Computed values

* thortveitite (scandium pyrosilicate), under 2.5 GPa: r2SCANh calculated energy band gap 6.1 eV
* AuSi4As2 [C2/m], on the lattice of AuSi4P2: HSE03+SOC calculated energy band gap 0.0 eV
* C18H8B2N4O4 [P-1], at 1 GPa: HSE06+D3(BJ) calculated energy band gap 1.1 eV
* NaLiZnO2 [P3m1], uniaxial strain ∥ [0001]: -1.2%: HSEsol calculated energy band gap 3.3 eV
* TaIr3Al2 [P63/mmc]: r²SCAN calculated energy band gap 0.0 eV
* La2Ag3Ni [Pmm2]: BEEF-vdW calculated energy band gap 0.0 eV
* CaN6 [Fddd]: B3PW91 calculated energy band gap 5.1 eV
* MnNbSe3 [P21/m], lattice fixed to that of MnVSe3: HISS calculated energy band gap 0.0 eV